Computed values

formula; symmetry; case; observed; functional; remark; work function [eV]
NbW2MoSi8; Cmmm; (0 1 0) facet, 7.9 Å thick; -; DFT (r2SCAN); -; 4.50
RuCoSi2; -; (001)-oriented film, around 9 Å in thickness; -; DFT-PBEsol; -; 4.57
ScSbS3; -; Pb replacing Sc (PbSc) in a sheet, doped with 25% lead; -; DFT-PBEsol; doubtful; 6.12
HfZrCN; P3m1; (11-20) surface, 9.6 Å film; -; DFT-PBE; -; 3.49
ordered Hf0.5Zr0.5Si; -; (001)-oriented film, around 12 Å in thickness, indices relative to the ordered structure's axes, outermost Zr exchanged for Nb; -; DFT-PBEsol; -; 3.59
MoS2; -; Br replacing S (BrS) in a sheet, 1/24 substitution; -; DFT (r2SCAN); doubtful; 4.47
YRh2Ge2; I4/mmm; (1 0 0) facet, 8.2 Å thick; -; rev-vdW-DF2; -; 4.34
W2MoSi6; C222; (0 0 1) facet, 6.6 Å thick; -; DFT-PBEsol; -; 4.35
TiPdSi2; P21/m; (0 1 0) facet, 7.0 Å thick; -; PBE+rVV10L; -; 4.56
HfZr2N3; I4/mmm; (0 0 1) facet, 13.7 Å thick; -; DFT (LDA); -; 2.53
rocksalt PbSe; -; (1 1 0) facet, 6.6 Å thick; -; DFT-PBEsol; -; 4.47
InSb3Te6; -; Cl replacing Te (ClTe) (site 5 of 6) in a sheet, 1/12 substitution; -; DFT-PBEsol; doubtful; 4.62
LaYTe6; Amm2; freestanding sheet, 2 ML; -; DFT (LDA); -; 5.11
FeB-type TiSi; -; (0 0 1) facet, 5.0 Å thick; -; DFT (r2SCAN); -; 4.33
TaWS4; -; Nb replacing Ta (NbTa) in a sheet, 1/6 substitution; -; DFT-PBEsol; -; 5.86
TiNbN2; I41/amd; (0 0 1) facet, 6.4 Å thick; -; DFT-PBEsol; -; 2.97
CoNiGe2; Pmn21; (0 1 0) facet, 10.7 Å thick; -; DFT (r2SCAN); -; 4.76
ordered PdGe0.5Si0.5; Pmn21; (1 0 0) facet, 3.5 Å thick; -; DFT-PBEsol; -; 4.74
L12 TaCo3; Pm-3m; (111) surface, 8.3 Å film; -; DFT-PBE; -; 4.88
Co2HfSi2; I4/mmm; (1 0 0) facet, 3.7 Å thick; -; DFT-PBEsol; -; 4.76
CrO2; -; (100)-oriented film, thickness ~9 Å, Se replacing the outermost O atoms; -; DFT-PBE; -; 5.37
Ru; Fm-3m; (111) surface, 6.6 Å film; Ru (P63/mmc): work function 4.6 eV (polycrystal); DFT (r2SCAN); -; 5.03
Fe2CoNi; Pmmm; (1 1 0) facet, 4.1 Å thick; -; DFT-PBE; -; 4.76
PdTe2; Pa-3; (1 1 1) facet, 7.6 Å thick; -; DFT-PBE; -; 4.81
TaWN2; P-6m2; (11-20) facet, 8.7 Å thick; -; DFT (r2SCAN); -; 4.63
MnZn; Pm-3m; (1 1 0) facet, 8.3 Å thick; -; DFT-PBE; -; 4.65
NiSi; -; (001)-oriented film, thickness ~11 Å, Pd replacing the outermost Ni atoms; -; DFT-PBE; -; 4.47
Ru2IrAg; Pmmm; (1 1 0) facet, 6.7 Å thick; -; DFT-PBE; -; 4.95
ZrTi2C3; P-3m1; (10-10) facet, 11.0 Å thick; -; RPBE; -; 3.34
PdTeSe; C2/m; (0 1 0) facet, 4.0 Å thick; -; RPBE; -; 4.28
CuNi3; Pm-3m; (111) surface, 4.0 Å film; -; DFT (r2SCAN); doubtful; 4.96
NbReSi; P-62m; (10-10) facet, 11.9 Å thick; -; DFT (r2SCAN); -; 4.53